Formula  System  Functional  Remark  N_broken (slab bonds, final)
pristine Ru(0001)  one impact of a neutral 35 eV Ar atom, incident along the normal, on a line that passes 0.77 Å from Ru at the top and 1.30 Å from Ru 2.0 Å below the top, slab at 0 K  r²SCAN molecular dynamics  not checked against measurements; one trajectory, not a mean  0.00